We ran HSE06 hybrid DFT on Al on Ga's site with added H near the interface of amorphous SiO2 on β-Ga2O3(-201) (β-Ga$_{2}$O$_{3}$, d = 2.5 Å from interface 1) (remark: one site in one model; involves a charge at which the stack's own anions bond to each other; its depth differs with its charge; this method missed its lab check) and found that its (+3/+1) charge-state transition level above the valence-band edge of β-Ga$_{2}$O$_{3}$ is 0.88 eV.